amorphous InGaZnO4, Ga atom (bonded to 4 O; 3.00 Å from the defect) at an O vacancy holding one H (charge +1; as H on metal; the missing O was bonded to 2 In, 1 Ga and 1 Zn; nearest metals In at 2.0 Å, Zn at 2.1 Å, Ga at 2.2 Å, In at 2.8 Å and Zn at 3.2 Å) by LAK on r2SCAN geometries (remark: such values missed their lab check; a learned potential made the glass) => ⁷¹Ga C_Q 18.4 MHz